DFT results

Within r2SCAN, Mg4BiSbAs2O12 [Amm2] is found to have a mean distance from Sb to its 4 nearest neighbours of 2.105 Å.